Simulation summary

Within r2SCAN, AlCu2BSe4 (space group I-4, tetragonal) is found to have a r2SCAN work of adhesion to Ag(001) of 0.64 J/m2.

P63/mmc PtSb(10-11) on F-43m ScPdSb(100) was studied in r2SCAN+rVV10 with HSE06 band edges (remark: this method failed a lab check: a barrier's change between two metals on one substrate), where its electron injection barrier equals 0.483 eV and its hole injection barrier equals -0.0828 eV.

Within a dielectric-dependent hybrid with spin–orbit coupling, Bi0.5Y0.5ScO3/Sr0.5Ba0.5TiO3 grown on K0.5Ag0.5NbO3(001) is found to have a valence-band offset (Bi0.5Y0.5ScO3 minus Sr0.5Ba0.5TiO3) of 0.629 eV, a calculated energy gap of Bi0.5Y0.5ScO3 of 4.19 eV and a calculated energy gap of Sr0.5Ba0.5TiO3 of 3.27 eV.

a CuAlSe2(101)/WSe2(0001) heterostructure was studied in r2SCAN+rVV10 with HSE06 band edges, where its valence-band offset (CuAlSe2 minus WSe2) equals -0.765 eV and its conduction-band offset (CuAlSe2 minus WSe2) equals 0.129 eV.

Fm-3m Pb(111) on P63/mmc Tc(0001) was studied in r2SCAN+rVV10, where its ideal work of separation equals 2.30 J/m2, its shortest interatomic distance across the interface equals 2.77 Å and its contact potential difference Φ(Pb) − Φ(Tc) equals -1.01 eV.

Within r2SCAN+rVV10 with HSE06 band edges, a BaZnOS(110)/SiC(110) (F-43m) heterostructure is found to have a valence-band offset (BaZnOS minus SiC) of -0.0445 eV and a conduction-band offset (BaZnOS minus SiC) of 1.11 eV.

InB3O6 (space group C2, monoclinic) was studied in r2SCAN, where its calculated direct band gap equals 4.43 eV.

Fd-3m C(100) on I41/a SrWO4(001), fit 3 was studied in r2SCAN+rVV10, where its shortest interatomic distance across the interface equals 1.40 Å.